IrCr2 (C2/m) was studied in PET-OMat-S (machine-learned potential), where its formation energy equals -0.04 eV/atom.
Within DFT (PBEsol), Sn4PdCa (Cmcm) is found to have a volume of 24.4 Å³/atom.
Within r2SCAN meta-GGA, YZr2Al4 (I4/mmm) is found to have a formation energy of -0.48 eV/atom.
Al4B2N2As3P (P1) (at 10 GPa) was studied in HSE06 hybrid DFT, where its longest distance from B to its first shell of neighbours equals 1.533 Å and its change in volume equals -6.570 %.
CdBe4Se5 (P3m1) was studied in GFN1-xTB (tight binding), where its lowest optical phonon at the zone centre (negative if imaginary) equals 23.97 cm⁻¹.
Within vdW-DF, MgCd2Zn2O5 (P1) is found to have a theoretical smallest direct gap of 0.771 eV.
Within r2SCAN meta-GGA, Ni4Pd3Co (I4/mmm) is found to have a magnetic moment of 0.79 μB/atom.
Within r2SCAN meta-GGA, Al5AuMoNb (Pmm2) is found to have a density of states within about 0.2 eV of the Fermi level of 0.312 states/eV per atom.
Rh3Mn2In (P4/mmm) was studied in MS1, where its density of states within about 0.2 eV of the Fermi level equals 0.670 states/eV per atom, its spin polarisation near the Fermi level equals 59.54 % and its largest spin moment on one atom equals 3.814 μB.
Ir4Co (R-3m) was studied in r2SCAN meta-GGA, where its volume equals 13.7 Å³/atom.
Within DFT (PBEsol), Y2Mn2Ga2Si (C2/m) is found to have a density of states within about 0.2 eV of the Fermi level of 0.665 states/eV per atom.
Within TASK, CrLi2NaO4 (I-42m) (at 5 GPa) is found to have a density of states within about 0.2 eV of the Fermi level of 0.507 states/eV per atom, a spin polarisation near the Fermi level of 100 % and a largest spin moment on one atom of 1.113 μB.